surface reaction Al(CH3)3* + RuCl4* ⟶ Al(CH3)3Cl* + RuCl3* on the Al-terminated RuAl(100) slab; optB88-vdW//rev-vdW-DF2 (remark: this method puts whole depositions too far uphill; an adsorbate has partly split; a bond is so stretched that an adsorbate may be little more than its pieces); surface reaction energy ΔE, each adsorbate in its own cell -0.18 eV